Computed values

compound & symmetry & theory & result \\
\hline
Pa$_{2}$CaSe$_{6}$ & C2/m & r2SCAN+rVV10 & splitting of the top two valence bands 0.00 eV \\
Co5Pd & C2/m & r²SCAN & mean Bader atomic volume of cobalt 11.0 Å^3; mean Bader atomic volume of palladium 14.8 Å^3 \\
AlIrMn$_{2}$ & F-43m & r²SCAN & closest Mn–Al contact distance 2.62 Å; closest Mn–Ir contact distance 2.62 Å; NN Mn–Mn separation 2.62 Å \\
In$_{4}$Sc$_{3}$La$_{2}$ & P2$_{1}$/c & r²SCAN & shear modulus of elasticity 31.7 GPa; elastic modulus 80.8 GPa; Poisson ratio 0.28; crystallographic density D$_{x}$ 5.83 g/cm³; B 60.0 GPa; Ranganathan–Ostoja-Starzewski anisotropy index 1.3 \\
C$_{14}$H$_{8}$Cu$_{2}$N$_{6}$O & C2/c & r2SCAN+rVV10 & mean Bader atomic volume of copper 15.6 Å^3; mean Bader atomic volume of carbon 9.8 Å^3; mean Bader atomic volume of oxygen 13.3 Å^3; mean Bader atomic volume of nitrogen 15.2 Å^3; mean Bader atomic volume of hydrogen 6.3 Å^3 \\
AgAu4Zn2Si & R-3m & r²SCAN & B$_{0}$ 107 GPa \\
AgEu$_{2}$Si$_{3}$ & Fddd & r²SCAN & wavelength of the reflectance dip 720 nm; R at the reflectance dip 36 % \\
Sn$_{2}$Ni$_{4}$La & I4/mcm & r²SCAN & number of 5d electrons per lanthanum atom in filled states 2.3; occupied La 5d band center relative to the Fermi level -2.59 eV; number of 4f electrons per lanthanum atom in filled states 0.2; occupied La 4f band center relative to the Fermi level -1.69 eV; number of 3d electrons per nickel atom in filled states 8.9; occupied Ni 3d band center relative to the Fermi level -1.75 eV \\
YMg5Ag & Cmcm & r²SCAN & mean Bader atomic volume of yttrium 20.2 Å^3; mean Bader atomic volume of magnesium 18.5 Å^3; mean Bader atomic volume of silver 46.7 Å^3 \\
Nb$_{2}$Sr$_{6}$O$_{11}$ & P1 & r²SCAN & elastic stiffness constant C$_{24}$ 1.5 GPa; elastic stiffness constant C$_{25}$ -0.9 GPa; elastic stiffness constant C$_{26}$ 5.4 GPa; elastic stiffness constant C$_{34}$ -0.5 GPa; elastic stiffness constant C$_{35}$ -1.5 GPa; elastic stiffness constant C$_{36}$ 0.8 GPa \\
Y$_{2}$CeLi$_{3}$Se$_{6}$ & C2/m & r2SCAN shifted to the HSE06 gap & n(0) 2.23; optical permittivity ε$_{opt}$ 4.97; refractive index at 589 nm 2.31; static electronic birefringence 0.078; optical birefringence at 589 nm 0.091; direct optical absorption onset E$_{onset}$ at 1 μm⁻¹ 3.12 eV \\
TiNiZnO$_{4}$ & P4$_{1}$22 & r2SCAN+U & m*$_{DOS}$ (electrons) 2.0 m0; effective density of states in the conduction band at 300 K 7e+19 cm^-3; E(next same-spin CB) − E(lowest CB) 0.17 eV; m$_{h}$* 9.6 m0; m$_{dh}$* 9.9 m0; 300 K effective density of valence-band states N$_{V}$ 7.8e+20 cm^-3 \\
NiLiRb$_{2}$F$_{6}$ & I4/mmm & r2SCAN+U & ΔE$_{f}$ -2.7 eV/atom \\
AgGeF$_{5}$ & C2/c & r²SCAN & average electron effective mass 0.56 m0 \\
CaLa3In12 & P4/mmm & r²SCAN & interband imaginary permittivity ε″ at 0.5 eV 57; interband imaginary permittivity ε″ at 0.75 eV 49; interband imaginary permittivity ε″ at 1 eV 51; interband imaginary permittivity ε″ at 1.25 eV 44; interband imaginary permittivity ε″ at 1.5 eV 39; interband imaginary permittivity ε″ at 2 eV 20 \\
AuNi$_{3}$O & Pm-3m & r²SCAN & elastic stiffness constant C$_{11}$ 231 GPa; elastic stiffness constant C$_{12}$ 106 GPa; elastic stiffness constant C$_{44}$ 54.7 GPa \\
PaCa$_{2}$NaSe$_{4}$ & P2/m & r2SCAN+rVV10 & closest Pa–Se contact distance 2.91 Å; closest Ca–Se contact distance 2.93 Å; closest Na–Se contact distance 2.95 Å \\
ZnAgSrBa & Amm2 & r²SCAN & interband imaginary permittivity ε″ at 3 eV 4.1; interband imaginary permittivity ε″ at 5 eV 2.9 \\
MnZnGe$_{2}$O$_{6}$ & C2/c & r2SCAN+U & maximum spin moment within an atomic sphere 4.25 μB \\
HfCu$_{2}$KBr$_{8}$ & P-1 & HSE & largest magnitude of the magnetisation integrated over one Cu-centred atomic sphere 0.31 μB \\
HfZrMnIr & F-43m & r²SCAN & mean Bader atomic volume of hafnium 13.2 Å^3; mean Bader atomic volume of zirconium 12.8 Å^3; mean Bader atomic volume of manganese 15.7 Å^3; mean Bader atomic volume of iridium 25.2 Å^3 \\
Bi$_{2}$IrZr$_{6}$ & P-62m & r²SCAN & interband imaginary permittivity ε″ at 0.5 eV 52; interband imaginary permittivity ε″ at 0.75 eV 39; interband imaginary permittivity ε″ at 1 eV 28; interband imaginary permittivity ε″ at 1.25 eV 29; interband imaginary permittivity ε″ at 1.5 eV 30; interband imaginary permittivity ε″ at 2 eV 20 \\
GeVSe3 & P-1 & r2SCAN+rVV10 & ΔE$_{f}$ -0.6 eV/atom \\
Nb$_{2}$Rb$_{3}$Br$_{9}$ & P6$_{3}$/mmc & r2SCAN+rVV10 & mean Bader atomic volume of rubidium 28.7 Å^3; mean Bader atomic volume of niobium 14.0 Å^3; mean Bader atomic volume of bromine 36.0 Å^3 \\